Computed values

When NaCeTi2O6 [Pmn21] is calculated with r2SCAN+U, the electrons per atom (filled shells, Ce 5d) is 1.2, the band centre from the valence band top (filled shells, Ce 5d) is -4.84 eV, the electrons per atom (filled shells, Ce 4f) is 1.2, the band centre from the valence band top (filled shells, Ce 4f) is -0.41 eV, the electrons per atom (filled shells, Ti 3d) is 1.9 and the band centre from the valence band top (filled shells, Ti 3d) is -5.16 eV.
When HgGaBr [P3m1] is calculated with r2SCAN+rVV10, the electrons per atom (filled shells, Hg 5d) is 9.9, the band centre from the Fermi level (filled shells, Hg 5d) is -7.34 eV, the electrons per atom (filled shells, Ga 4s) is 1.9, the band centre from the Fermi level (filled shells, Ga 4s) is -5.28 eV, the electrons per atom (filled shells, Ga 4p) is 1.4 and the electrons per atom (filled shells, Br 4p) is 5.3.